Simulation summary

Compound, System, Theory, Remark, Bader charge on Al in the ground state [e], "Final-state Bader charge of Al, including the core-hole charge [e]"
bare Al(111), "surface Al atom (bonded to 7 Al, and to Cl and W of the adsorbate; 0.3 Å above the adsorbate-free surface's top heavy atom) beside the adsorbed product of the step WCl5 → WCl4* + Cl*, coverage 0.91 per nm²", r2SCAN on r2SCAN+rVV10 geometries, the product may have lower forms, 0.80, -0.44